[r2SCAN+D3(BJ)] TiNbVW in F-43m, pressure: 6 GPa: cell volume per atom = 15.2 Å3/atom
[GGA-PBEsol] YBiO3 in R3c: ε(0) = 42.8
[HSE06] IrPdCuGa in F-43m: C44 = 107.8 GPa, Poisson's ratio (Hill) = 0.334, isotropic aggregate VP = 4.836 km s⁻¹, aggregate shear-wave velocity VS = 2.417 km s⁻¹, Debye temperature ΘD from the average sound velocity = 339.1 K
[BLYP] Ir2MgAl in P4/mmm: cell volume per atom = 15.0 Å3/atom